DFT results

With r²SCAN+rVV10, we obtain for the band of the Si-N stretch of NH bonded to C and Si (mixed with the rock of SiH2 bonded to N and O; one mode per cell) at the reacting site before the step O-H* + O-SiH2(NHtBu)* → (O)2SiH2* + tBuNH2 (earlier: SiH2(NHtBu)2 binds at O-H and loses NHtBu as tBuNH2) on a-InGaZnO4 with 6.9 surface OH sites per nm² (computational cell 1.2 nm² in area) (remark: one small patch, and a learned potential made the glass) an average length of the stretching bonds of 1.742 Å, an axial component of the bond's Cartesian interatomic force constant of 18.2 eV/Å² and a weight of the assigned motion in the band of 19 %. With ωB97M-V/SMD//B3LYP-D4, we obtain for the rupture of the Ga–O linkage of Ga(OH)2(H2O)–OSi(OH)3 (a molecular model of gallium silicate) on reaction with H3PO4 in water (pathway with the entering group first bound to the metal, at 1 M etchant with 3 more explicit waters) (remark: this method missed its lab check; includes the metal's uptake of water; the metal may hold too few waters; forms with a further bridge, which can be much lower, were left out) an electronic complexation energy (reactant complex minus separated reactants) of -110.2 kJ/mol, a ΔEel(separated reactants → TS1, Ga–O formation + H transfer) of -73.4 kJ/mol, a first-intermediate electronic energy (after the metal binds a new group other than water, before bond cleavage) referenced to the reactants at infinite separation of -88.1 kJ/mol, a ΔE_elec of the H-transfer transition state TS2 vs. separated reactants of -74.2 kJ/mol, an IM2 electronic energy vs. isolated reactants (non-water ligand added to metal, target bond unbroken) of -135.1 kJ/mol and a ΔEel of the H-transfer transition state TS3 vs. separated reactants of -110.6 kJ/mol. Calculations on potassium on the zinc site in orthorhombic Mg1 O2 Zn1 in Pmc2_1 (ordered alloy) with r2SCAN yield a Bader charge on K for defect charge state q = -1 of 0.76 e. Calculations on H2O2/F⁻-mediated oxidation of the Ge-Ge bond of GeH2(GeH3)-GeH3 (cluster model for Ge) in water (1 mol dm⁻³ preassociated etchant, 3 further water molecules treated explicitly, oxidation in one elementary step) with LC-ωPBE-D3(BJ)/SMD//B3LYP-D4 (remark: this method missed its lab check; ωB97M-V's barriers for Ge and SiGe are far above those from measured etch rates) yield a log10 of the reaction rate per bond in 1/s from the Eyring equation at 25 °C with the preassociated etchant complex at 1 M of -20.8. With r²SCAN+rVV10//rev-vdW-DF2, we obtain for the reaction Ru(cyclo[C(CH2CH2)CHCHCHCH])(EtCp)* → Ru(EtCp)* + cyclo[C(CH2CH2)CHCHCHCH]* on Al/Ru-terminated RuAl(110) (remark: the same calculation in rev-vdW-DF2 missed its lab check; an adsorbate's ring lies on the surface, and has nearly left its metal; the slab's lower magnetic state isn't used) a barrier height from the adsorbed reactant to the transition state of 0.68 eV. Calculations on interstitial H in diamond-cubic Ge in Fd-3m (at the measured lattice, charge 0, spin 1/2, about D3d symmetry, nucleus: Ge with 1 H at 1.68 Å and 3 Ge at 2.41 to 2.42 Å, with the most spin, mean of 2 alike) with PBEsol on HSE06 geometries (remark: this charge is never the stable one; probably depends on the cell's size) yield a spin density integrated over the atom's Voronoi cell of 0.047 electrons. Calculations on an O atom (neighbours Zn at 1.96 Å (which has 3 O), Zn at 2.05 Å (4 O), In at 2.19 Å (5 O), In at 2.26 Å (5 O); 2.94 Å from the defect) at an O vacancy holding one H (charge 0; as H on metal; the missing O was bonded to 1 Ga and 3 Zn; nearest metals Zn at 1.5 Å, Zn at 1.9 Å, Zn at 2.3 Å, Ga at 2.5 Å and In at 3.6 Å) in amorphous mixed oxide of indium, gallium and zinc in the atomic proportions 1:3:6 with LAK on r²SCAN geometries (remark: not checked against measurements; a learned potential made the glass; it may ionize in a larger cell; this form is never the stable one in HSE06) yield a ¹⁷O isotropic hyperfine coupling constant of -42.9 MHz, a ¹⁷O hyperfine principal value (smallest in magnitude) of -35.5 MHz, an oxygen-17 principal hyperfine parameter A of intermediate magnitude of -35.5 MHz and a largest-magnitude ¹⁷O A-tensor principal component of -57.6 MHz. With PBEsol on r²SCAN geometries, we obtain for Ga at an Cu site in a-Cu50Zr50 (arithmetic mean over sites) (remark: not checked against measurements; a learned potential made the glass; only 1 site gave a value; sites were chosen for an easy hop of the host's atom) an attractive interaction energy with a neighbouring Cu vacancy (negative if repulsive) of -0.01 eV. Calculations on an O atom (bonded to 2 Ga and 1 Zn; to 2 Ga and 2 Zn without the defect; 2.91 Å from the defect) at an O vacancy with one H 3.3 Å away (charge -1; as H on metal; the missing O was bonded to 2 Ga and 1 Zn; the metals nearest to the vacant site are In at 1.5 Å, Ga at 1.8 Å, Zn at 2.1 Å, In at 3.2 Å and Ga at 3.3 Å) in amorphous mixed oxide of indium, gallium and zinc in the atomic proportions 1:2:1 with HSE06 on r²SCAN geometries (remark: such values missed their lab check; a learned potential made the glass; metals trap two of the electrons, and in HSE06 such forms are almost never as stable as charge +1) yield a C_Q (e²qQ/h) of ¹⁷O of 5.46 MHz. Calculations on N(CH3)2* on CsCl-structured RuSi(110), Ru/Si-terminated, precovered with 6.2 C nm⁻² (slab area 0.97 × 10⁻¹⁴ cm² per cell) with rev-vdW-DF2 (remark: the surface itself rearranges; may include a further rebuilding of the surface) yield a Bader net charge Q_ads of -0.72 e, a work function shift upon adsorption of -0.56 eV and a highest harmonic wavenumber of the adsorbate of 3013 cm^-1. With r2SCAN, we obtain for sodium on the magnesium site in magnesia (MgO) (in the q = -1 charge state) a mean Bader charge on 6 O atoms at 2.2 Å from the defect centre of -1.66 e, a mean Bader charge on 9 Mg atoms at 2.9 Å from the defect centre of 1.67 e and a mean Bader charge on 2 Mg atoms at 4.2 Å from the defect centre of 1.67 e. With HSE06, we obtain for lead on the aluminum site in cubic Al1 As4 In3 in P-43m (ordered alloy) (remark: this charge state isn't settled) a Pb–As nearest-neighbour bond length for charge +1 of 2.69 Å and a Pb displacement from the ideal lattice site, charge state +1 of 0.01 Å. Calculations on the recoil ejection of HfCl from the surface of amorphous HfO2 with 6.7 OH per nm², then modified (added HCl: 0.8 per nm²) (one run with HfCl recoiling as a unit at an initial 20.41 eV along the outward normal, bound to the surface by 6 Hf–O bonds, its Hf starting 3.26 Å below the uppermost atom, 1.19 nm² supercell at 0 K) with r²SCAN molecular dynamics (remark: may be off, as the trajectory didn't conserve energy well; a learned potential made the glass) yield an increase in potential energy at t = 328.33 fs of 15.67 eV. Calculations on an intermediate of the gas-phase reaction RuCp2 + Si(OCH3)(OSiH3)3 → Ru(CH3O)Cp + Si(OSiH3)3(cyclo[CHCHCHCHCH]) (singlet, with both the old and the new bonds; second reactant: a molecular model of a methoxy group; surface modeled: silica) with PW6B95-D3(BJ)//ωB97X-D3(BJ) (remark: not checked against measurements) yield a H − H(separated reactants) at 298 K of 204.9 kJ/mol. Calculations on a Ge dangling bond (backed by three Ge) near the interface of SiO2 on Ge(001) (0.7 Å into the Ge from interface 1, total charge 0, reaction: Ge• + NH3 → Ge-NH2 + H) with r²SCAN + harmonic transition-state theory (remark: one path at one site in one model; the released atom ends up bonded, not free; the bonds that change differ from those named; the end differs between HSE06 and r2SCAN; only H's modes are counted, with one too many at the saddle; no tunnelling; not checked against measurements) yield a kinetic isotope effect on the reverse rate constant, kH/kD, at 125 °C of 2.0 and a kinetic isotope effect on the reverse rate constant, kH/kD, at 400 °C of 1.4. With HSE06, we obtain for the H-decorated V_N near the interface between SiO2 and GaN(1-100) (depth in GaN = 0.5 Å, relative to interface 1) (remark: one site in one model; its depth differs with its charge) a total spin magnetization in charge state +2 of 0.00 μ_B, a shortest bond distance from the H atom, to a neighbouring Si, charge state +2 of 1.441 Å and an IAO charge on the hydrogen atom (q = +2) of -0.21 e. Calculations on an O atom (of a hydroxyl; neighbours Ga at 1.91 Å (which has 5 O), Ga at 2.07 Å (5 O), In at 2.31 Å (6 O); H at 1.003 Å; 1.0 Å from the defect) at interstitial H (charge +1; as a hydroxyl; nearest metals Ga at 2.3 Å, Ga at 2.5 Å, Ga at 2.6 Å, In at 2.8 Å and In at 2.9 Å) in amorphous In-Ga oxide (In:Ga = 1:2) (1 eV broadening, energy scale calibrated to ZnO's measured peak) with r²SCAN with half a core hole (remark: not checked against measurements; a learned potential made the glass) yield an O K-edge absorption cross section at the 1st of 2 peaks of 1.30 Mb and an oxygen K-edge photoabsorption cross section at peak 2 of 2 of 1.47 Mb. Calculations on an F atom (bonded to 3 Cu of the surface) of the adsorbed product of the step MoF6 → MoF5* + F* on bare Cu(111) slab (surface coverage 1.14 nm⁻²) with r²SCAN on r²SCAN+rVV10 geometries (remark: may be in another magnetic state; the product may have lower forms) yield a Bader effective charge of fluorine in the ground state of -0.70 e, a Bader charge of F with the core hole (hole charge included) of -0.06 e and an adsorbate's uptake of Bader electrons in response to core ionisation (overstates the charge transfer) of 0.55. Calculations on the aqueous [Zr(C7H4O3)(H2O)6]²⁺ ion (square antiprismatic, singlet, ligand bound by 1 carboxyl O and 1 phenolic O; ligand, in any protonation state: salicylate) with ωB97M-V/SMD//B3LYP-D4 with 12 explicit outer waters yield a summed IAO partial charge of the outer waters of 0.70 e. Calculations on Ti(NMe2)4 adsorbed on fluorinated rutile TiO2(110), with 5.2 terminal F and 5.2 bridging F per nm² (coverage 0.87 per nm², intact) with RPBE-D3//r²SCAN+rVV10 (remark: not checked against measurements; the gap nearly closes, so it's sensitive to the cell and method; depends on the slab's thickness; the surface is metastable, as it has a lower form; at best metastable, as a reacted form is lower in r2SCAN+rVV10) yield an Ead (negative values indicate attraction to the surface) of -1.58 eV. Calculations on nitrogen outdiffusion at silicon-terminated tetragonal MoSi2(112) (adsorbed nitrogen at 4.8 atoms per nm² (4 per cell), only the most loosely bound atom below the surface, moving from its most favorable site between 2.15 and 4.3 Å deep to the most favorable one at most 2.15 Å deep) with r²SCAN+rVV10 on rescaled rev-vdW-DF2 geometries (remark: not checked against measurements; not the effective barrier, as the route passes a lower minimum that would trap the atom) yield a saddle-point energy relative to the initial site, ZPE not included of 0.54 eV. With r²SCAN+rVV10, we obtain for N atom adsorbed on bare ZrN(100) (coverage of 0.73 nm⁻²) a sum of the net atomic Bader charges over the adsorbate of -1.42 e, a Δφ upon adsorption of 0.51 eV and an absolute net spin population of the adsorbate from Hirshfeld analysis of 0.00 μ_B. Calculations on a perovskite SrTiO3/SrHfO3 (001) superlattice (2 and 2 cation planes in turn, stress-free, space group Pmc21, pseudocubic axes a ≤ b, single domain at 0 K and fixed strain) with PBEsol (remark: the same calculation in r2SCAN+rVV10 missed its lab check; the cell is polar, so this may be a frozen ferroelectric's response; omits the quantum motion that keeps real SrTiO3 non-polar) yield a relative permittivity perpendicular to the layers, evaluated between ±1 MV/cm of 47.1, a field-induced out-of-plane polarization at 1 MV/cm of 4.09 μC cm⁻² and an out-of-plane ESD at 1 MV/cm of 2.03 J/cm³. With optB86b-vdW on r²SCAN geometries, we obtain for yttrium on the titanium site in tetragonal titanium trialuminide (TiAl3) in I4/mmm (remark: not checked against measurements) an Y impurity formation energy, referenced to bulk Y and bulk Ti of 0.94 eV. Calculations on a free-standing [100] nanowire (d = 0.57 nm) of cubic osmium monosilicide (OsSi) in Pm-3m (6 atoms per unit cell, composition Os3Si3) with r2SCAN (remark: this method missed its lab check on elements' work functions; magnetic here, unlike the bulk, perhaps spuriously) yield a work function of 4.40 eV. With TASK, we obtain for a Ga dangling bond (backed by three N) with Ge in place of the Ga near the interface of Si3N4 on the polar faces of GaN (0.6 Å into the GaN from interface 1, the Ga face, (0001), of GaN against Si3N4) (remark: one site in one model; the same calculation in HSE06 missed its lab check) an Et − Ev (+2/+1), GaN of 0.57 eV and an Et − Ev (+1/0), GaN of 1.03 eV. Calculations on the reaction 1/2 H2(g) → H(surface) on bare Ru(10-10) following hydrogen adsorption, 6.5 × 10¹⁴ cm⁻² H added (periodic surface cell, 0.92 nm² in area) with r²SCAN+rVV10 (remark: this method missed its lab check; its electronic state is in doubt; r2SCAN+rVV10's magnetism here may be an artefact) yield a mean energy change of the reaction on going from zero to this coverage of -0.65 eV and a mean reaction energy between 4.4 nm⁻² and this coverage of -0.66 eV. Calculations on a hydrogen interstitial defect in cubic Al1 Ga3 P4 in P-43m (ordered alloy, elemental reference states for all atomic chemical potentials) with r²SCAN with HSE06 band edges (remark: a lower state may be missing; not checked against measurements) yield an E_form (EF at midgap) of 1.48 eV and a thermodynamically stable charge state at EF = E_VBM + Eg/2 of 1 e. Calculations on the reaction Zr(CH3)Cp2Cl* + H* → ZrCp2Cl* + CH4* on Al-terminated D023-ZrAl3(110) with optB88-vdW//rev-vdW-DF2 (remark: the same calculation in rev-vdW-DF2 missed its lab check; a lower minimum lies just before the saddle) yield an Ea relative to separately adsorbed reactants of 0.68 eV. Calculations on Co substituting for Si at the coincidence interface of tetragonal MoSi2(110) with Ti-terminated TiN(111) (substituting on the most compressed Si site, one solute atom per 0.71 nm², matched at 4:9 surface cells, rotated by 0.1°, TiN strained by 0.9% and 0.6%) with r2SCAN (remark: not checked against measurements; an idealized interface, with no sites tried inside the TiN) yield an impurity segregation energy with respect to a substitutional lattice site in bulk MoSi2 (negative if bound) of -0.57 eV. Calculations on titanium on the aluminum site in luzonite Ga3AlAs4 in P-43m (ordered alloy) with DD-RSH-CAM (remark: less sure for a partly filled d or f shell; this method missed its lab check) yield a transition level ε(+/0) measured from the VBM of 0.27 eV, a transition level ε(+/0) measured down from the CBM of 1.62 eV, a transition level ε(0/-) measured from the VBM of 1.26 eV and a transition level ε(0/-) measured down from the CBM of 0.63 eV. With rev-vdW-DF2//r²SCAN+rVV10, we obtain for the etch step (*O)SiF3 + HF(g) + H2O(g) → *OH + H2O(g) + SiF4(g) (HF breaking the last Si-O back bond, with H2O as the proton's relay; once the site has reacted with 2 HF) on α-cristobalite SiO2(101) with 4.9 NH2 per 100 Å² (simulation box with 1.63 nm² in-plane area) (remark: not checked against measurements; the surface is metastable, as it has a lower form) a reaction energy ΔEr (free reactants → free products) of 0.08 eV, a reaction energy ΔE at the most favourable site found (isolated reactants to isolated products) of -0.08 eV and a reaction energy ΔEr (free reactants to adsorbed products, desorption excluded) of -0.72 eV.